Simulation summary

We ran HSE06 hybrid DFT on the (Nb(Sn) + V(Sn)) complex in cassiterite (tin dioxide) (ground-state configuration in each charge state) (remark: not checked against measurements) and found that its min eig(Pij), elastic dipole tensor, q = -3, EF − E_VBM = 0 (positive for expansion) is 5.4 eV, its intermediate principal value of the force dipole tensor (elastic dipole, positive for dilation of the crystal) in the -3 charge state, EF at the valence band top is 10.9 eV and its largest principal value of the elastic dipole tensor in charge state -3 with the Fermi level at the VBM (positive for lattice expansion) is 11.9 eV.
When the (Be(Ga) + Ti(Ga)) complex in monoclinic gallium(III) oxide (ground-state configuration in each charge state) is calculated with r2SCAN meta-GGA (remark: not checked against measurements), the lowest eigenvalue of the elastic dipole tensor in charge state 0 (positive for lattice expansion) is -9.0 eV, the middle principal value of the elastic dipole tensor Pij at q = 0 (positive = expands the crystal) is -7.1 eV and the largest principal value of the elastic dipole tensor in charge state 0 (positive for lattice expansion) is -5.9 eV.
We ran DD-r²SCAN on the (Na(Mg) + Na(Mg)) complex in periclase (magnesium oxide) (ground-state configuration in each charge state) (remark: the pair may not be bound; not checked against measurements) and found that its min eig(Pij), elastic dipole tensor, q = -2, EF − E_VBM = 0 (positive for expansion) is 12.9 eV, its intermediate principal value of the force dipole tensor (elastic dipole, positive for dilation of the crystal) in the -2 charge state, EF at the valence band top is 13.5 eV and its largest principal value of the elastic dipole tensor in charge state -2 with the Fermi level at the VBM (positive for lattice expansion) is 14.9 eV.
We ran DD-r²SCAN on Be on C's site next to Si on C's site in C (Fd-3m) (in its lowest form at each charge) (remark: the pair may not be bound) and found that its min eig(Pij), elastic dipole tensor, q = -2, EF − E_VBM = 0 (positive for expansion) is 35.3 eV, its intermediate principal value of the force dipole tensor (elastic dipole, positive for dilation of the crystal) in the -2 charge state, EF at the valence band top is 38.0 eV and its largest principal value of the elastic dipole tensor in charge state -2 with the Fermi level at the VBM (positive for lattice expansion) is 38.0 eV.
We ran r2SCAN meta-GGA on the (Pt(Si) + Sn(Si)) complex in silicon-I (ground-state configuration in each charge state) (remark: the spin is unsure) and found that its lowest eigenvalue of the elastic dipole tensor in charge state 0 (positive for lattice expansion) is -0.6 eV, its middle principal value of the elastic dipole tensor Pij at q = 0 (positive = expands the crystal) is 1.2 eV and its largest principal value of the elastic dipole tensor in charge state 0 (positive for lattice expansion) is 16.6 eV.
We ran DD-r²SCAN on the (Sc(Hf) + V(O)) complex in monoclinic hafnia (P21/c) (ground-state configuration in each charge state) (remark: not checked against measurements) and found that its min eig(Pij), elastic dipole tensor, q = -1, EF − E_VBM = 0 (positive for expansion) is -3.4 eV, its intermediate principal value of the force dipole tensor (elastic dipole, positive for dilation of the crystal) in the -1 charge state, EF at the valence band top is -2.2 eV and its largest principal value of the elastic dipole tensor in charge state -1 with the Fermi level at the VBM (positive for lattice expansion) is 3.1 eV.
When the (Sn(Si) + V(Si)) complex in zincblende silicon carbide (in the lowest-energy configuration along its migration path) is calculated with DD-r²SCAN (remark: not checked against measurements), the min eig(Pij), elastic dipole tensor, q = +1, EF − E_VBM = 0 (positive for expansion) is -17.9 eV, the intermediate principal value of the force dipole tensor (elastic dipole, positive for dilation of the crystal) in the +1 charge state, EF at the valence band top is -6.3 eV and the largest principal value of the elastic dipole tensor in charge state +1 with the Fermi level at the VBM (positive for lattice expansion) is 15.7 eV.
When the (Ga(Al) + S(N)) complex in wurtzite aluminum nitride (ground-state configuration in each charge state) is calculated with DD-r²SCAN (remark: not checked against measurements), the lowest eigenvalue of the elastic dipole tensor in charge state 0 (positive for lattice expansion) is 20.6 eV, the middle principal value of the elastic dipole tensor Pij at q = 0 (positive = expands the crystal) is 21.3 eV and the largest principal value of the elastic dipole tensor in charge state 0 (positive for lattice expansion) is 24.6 eV.
We ran HSE06 hybrid DFT on the (In(Zn) + V(Zn)) complex in B4 zinc oxide (ground-state configuration in each charge state) (remark: not checked against measurements) and found that its lowest eigenvalue of the elastic dipole tensor in charge state 0 (positive for lattice expansion) is 4.0 eV, its middle principal value of the elastic dipole tensor Pij at q = 0 (positive = expands the crystal) is 8.4 eV and its largest principal value of the elastic dipole tensor in charge state 0 (positive for lattice expansion) is 9.1 eV.
When the (Zn(Al) + V(Al)) complex in theta-aluminum oxide (C2/m) (in the lowest-energy configuration along its migration path) is calculated with r2SCAN meta-GGA (remark: the pair may not be bound; a rival form or path lies close; not checked against measurements), the min eig(Pij), elastic dipole tensor, q = -4, EF − E_VBM = 0 (positive for expansion) is -5.0 eV, the intermediate principal value of the force dipole tensor (elastic dipole, positive for dilation of the crystal) in the -4 charge state, EF at the valence band top is 9.5 eV and the largest principal value of the elastic dipole tensor in charge state -4 with the Fermi level at the VBM (positive for lattice expansion) is 19.3 eV.
We ran DD-r²SCAN on the (La(Hf) + Y(Zr)) complex in ordered Hf0.5Zr0.5O2 (Pc) (ordered alloy, lowest-energy configuration for each charge state) (remark: not checked against measurements) and found that its lowest eigenvalue of the elastic dipole tensor in charge state 0 (positive for lattice expansion) is 24.2 eV, its middle principal value of the elastic dipole tensor Pij at q = 0 (positive = expands the crystal) is 28.4 eV and its largest principal value of the elastic dipole tensor in charge state 0 (positive for lattice expansion) is 35.0 eV.
When the (Ga(Co) + V(Co)) complex in hcp cobalt (in the lowest-energy configuration along its migration path) is calculated with RPBE (remark: a rival form or path lies close; this method missed its lab check), the lowest eigenvalue of the elastic dipole tensor (positive for lattice expansion) is -1.4 eV, the second-largest principal component of the elastic dipole tensor (positive if the defect expands the lattice) is -0.1 eV and the maximum eigenvalue of the elastic dipole tensor Pij (positive = expansive) is 0.2 eV.
We ran r2SCAN meta-GGA on the Pt(i) defect in zircon-type hafnium silicate (in the lowest-energy configuration along its migration path) (remark: not checked against measurements) and found that its min eig(Pij), elastic dipole tensor, q = +2, EF − E_VBM = 0 (positive for expansion) is 9.5 eV, its intermediate principal value of the force dipole tensor (elastic dipole, positive for dilation of the crystal) in the +2 charge state, EF at the valence band top is 19.5 eV and its largest principal value of the elastic dipole tensor in charge state +2 with the Fermi level at the VBM (positive for lattice expansion) is 25.2 eV.
When B on Si's site next to O on N's site in Si2N2O (Cmc21) (in its lowest form at each charge) is calculated with DD-r²SCAN (remark: not checked against measurements), the lowest eigenvalue of the elastic dipole tensor in charge state 0 (positive for lattice expansion) is -14.1 eV, the middle principal value of the elastic dipole tensor Pij at q = 0 (positive = expands the crystal) is -6.9 eV and the largest principal value of the elastic dipole tensor in charge state 0 (positive for lattice expansion) is 2.4 eV.
We ran HSE06 hybrid DFT on the (Ca(Y) + Si(Y)) complex in bixbyite yttria (ground-state configuration in each charge state) (remark: the supercell may bias an open shell's anisotropy; not checked against measurements) and found that its min eig(Pij), elastic dipole tensor, q = +1, EF − E_VBM = 0 (positive for expansion) is -10.2 eV, its intermediate principal value of the force dipole tensor (elastic dipole, positive for dilation of the crystal) in the +1 charge state, EF at the valence band top is -7.6 eV and its largest principal value of the elastic dipole tensor in charge state +1 with the Fermi level at the VBM (positive for lattice expansion) is -4.7 eV.
We ran r2SCAN meta-GGA on the (B(Si) + Ti(Si)) complex in β-silicon nitride (P63/m) (ground-state configuration in each charge state) (remark: the supercell may bias an open shell's anisotropy; not checked against measurements) and found that its lowest eigenvalue of the elastic dipole tensor in charge state 0 (positive for lattice expansion) is -2.9 eV, its middle principal value of the elastic dipole tensor Pij at q = 0 (positive = expands the crystal) is -2.9 eV and its largest principal value of the elastic dipole tensor in charge state 0 (positive for lattice expansion) is 4.8 eV.
We ran DD-r²SCAN on the (Mn(Ga) + Zn(Ga)) complex in wurtzite gallium nitride (ground-state configuration in each charge state) (remark: not checked against measurements) and found that its min eig(Pij), elastic dipole tensor, q = -1, EF − E_VBM = 0 (positive for expansion) is 1.3 eV, its intermediate principal value of the force dipole tensor (elastic dipole, positive for dilation of the crystal) in the -1 charge state, EF at the valence band top is 6.0 eV and its largest principal value of the elastic dipole tensor in charge state -1 with the Fermi level at the VBM (positive for lattice expansion) is 6.4 eV.
We ran HSE06 hybrid DFT on the Ar(i) defect in cubic scandia (in the lowest-energy configuration along its migration path) (remark: not checked against measurements) and found that its lowest eigenvalue of the elastic dipole tensor in charge state 0 (positive for lattice expansion) is 10.8 eV, its middle principal value of the elastic dipole tensor Pij at q = 0 (positive = expands the crystal) is 29.1 eV and its largest principal value of the elastic dipole tensor in charge state 0 (positive for lattice expansion) is 29.1 eV.
We ran DD-r²SCAN on the (N(O) + P(Si)) complex in zircon (ZrSiO4) (ground-state configuration in each charge state) (remark: not checked against measurements) and found that its min eig(Pij), elastic dipole tensor, q = -2, EF − E_VBM = 0 (positive for expansion) is 8.5 eV, its intermediate principal value of the force dipole tensor (elastic dipole, positive for dilation of the crystal) in the -2 charge state, EF at the valence band top is 9.9 eV and its largest principal value of the elastic dipole tensor in charge state -2 with the Fermi level at the VBM (positive for lattice expansion) is 23.3 eV.
When Ga on Si's site next to Sn on Si's site in α-quartz SiO2 (P3221) (in its lowest form at each charge) is calculated with r2SCAN meta-GGA (remark: the pair may not be bound; not checked against measurements), the min eig(Pij), elastic dipole tensor, q = -1, EF − E_VBM = 0 (positive for expansion) is 1.6 eV, the intermediate principal value of the force dipole tensor (elastic dipole, positive for dilation of the crystal) in the -1 charge state, EF at the valence band top is 4.9 eV and the largest principal value of the elastic dipole tensor in charge state -1 with the Fermi level at the VBM (positive for lattice expansion) is 9.8 eV.
We ran DD-r²SCAN on Mo on Zr's site in monoclinic ZrO2 (P21/c) (in its lowest form at each charge) (remark: the supercell may bias an open shell's anisotropy; not checked against measurements) and found that its min eig(Pij), elastic dipole tensor, q = +1, EF − E_VBM = 0 (positive for expansion) is -11.1 eV, its intermediate principal value of the force dipole tensor (elastic dipole, positive for dilation of the crystal) in the +1 charge state, EF at the valence band top is -6.7 eV and its largest principal value of the elastic dipole tensor in charge state +1 with the Fermi level at the VBM (positive for lattice expansion) is -3.6 eV.
We ran DD-r²SCAN on the (Cu(Ga) + Ga(As)) complex in ZB gallium arsenide (ground-state configuration in each charge state) and found that its min eig(Pij), elastic dipole tensor, q = -1, EF − E_VBM = 0 (positive for expansion) is -8.6 eV, its intermediate principal value of the force dipole tensor (elastic dipole, positive for dilation of the crystal) in the -1 charge state, EF at the valence band top is 0.3 eV and its largest principal value of the elastic dipole tensor in charge state -1 with the Fermi level at the VBM (positive for lattice expansion) is 5.7 eV.
When the Cr(Ge) defect in rutile germania (ground-state configuration in each charge state) is calculated with HSE06 hybrid DFT (remark: the supercell may bias an open shell's anisotropy; not checked against measurements), the min eig(Pij), elastic dipole tensor, q = +1, EF − E_VBM = 0 (positive for expansion) is -2.9 eV, the intermediate principal value of the force dipole tensor (elastic dipole, positive for dilation of the crystal) in the +1 charge state, EF at the valence band top is -0.6 eV and the largest principal value of the elastic dipole tensor in charge state +1 with the Fermi level at the VBM (positive for lattice expansion) is 1.9 eV.
We ran r2SCAN meta-GGA on the (Hf(La) + Y(La)) complex in hexagonal lanthana (P-3m1) (ground-state configuration in each charge state) (remark: not checked against measurements) and found that its min eig(Pij), elastic dipole tensor, q = +1, EF − E_VBM = 0 (positive for expansion) is -14.8 eV, its intermediate principal value of the force dipole tensor (elastic dipole, positive for dilation of the crystal) in the +1 charge state, EF at the valence band top is -13.3 eV and its largest principal value of the elastic dipole tensor in charge state +1 with the Fermi level at the VBM (positive for lattice expansion) is -3.1 eV.